compound  symmetry  functional  spin polarization of the current (negative for minority spin) [%]  ωp,min over all directions [eV]  ωp (maximum over directions) [eV]  ρλ [10⁻¹⁶ Ω m²]  minimum ρλ over the transport axes [10⁻¹⁶ Ω m²]  ρ0λ along the worst transport axis [10⁻¹⁶ Ω m²]
Bi1 Cl6 In1 Rb1  F-43m, no. 216  r2SCAN meta-GGA  0.00  2.58  2.58  47.1  47.1  47.1